Formula & Space group & System & Functional & Remark & Isotropic ⁵⁵Mn HFC a$_{iso}$ [MHz] & Axial hyperfine constant b(⁵⁵Mn) (A∥ = A$_{iso}$ + 2b) [MHz] \\
\hline
zinc-blende BN & - & point defect Mn$_{B}$, charge +2, spin 1, about Td symmetry, nucleus: Mn with 4 N at 1.73 Å, part of the defect and with the most spin & r²SCAN on HSE06 geometries & transition-metal guests' couplings missed their lab check; the orbital term is left out, and may be large & -33.4 & 0.00 \\
HfO$_{4}$Zr & Pc & point defect Mn$_{Hf}$, polar orthorhombic phase, Hf and Zr in alternate (001) planes, charge -1, spin 2, about C1 symmetry, nucleus: Mn with 6 O at 1.93 to 2.44 Å, part of the defect and with the most spin & DD-PBE0 on HSE06 geometries & transition-metal guests' couplings missed their lab check; the orbital term is left out, and may be large & -108 & 30.0 \\
rutile (O$_{2}$Ti) & - & point defect Mn$_{Ti}$, charge -1, spin 2, about D2h symmetry, nucleus: Mn with 6 O at 1.94 to 2.09 Å, part of the defect and with the most spin & hybrid DFT (HSE06) & transition-metal guests' couplings missed their lab check; the orbital term is left out, and may be large & -130 & 31.2 \\